Simulation summary

N substituting for O, with H added, near the a-Al2O3/a-In3GaZn2O8 interface, 0.1 Å into the a-In3GaZn2O8 from interface 1 by r²SCAN (remark: one site in one model; one charge is only metastable; the glass itself may hold the carrier; the passivant doesn't stay bonded at the defect; includes a wider rearrangement of the stack; an unsure charge correction; its depth differs with its charge; the same calculation in HSE06 missed its lab check) → transition level above valence band of amorphous In3GaZn2O8 (+6/+5) -0.10 eV
Zn-on-Hf substitutional defect near the amorphous HfO2/amorphous In3GaZn2O8 heterointerface, layer: amorphous HfO2, distance from interface 2: 2.5 Å, bonded atoms: 7 O by HISS (remark: one site in one model; a metastable level in HSE06; the same calculation in HSE06 missed its lab check) → transition level above valence band of amorphous In3GaZn2O8 (-1/-2) 1.40 eV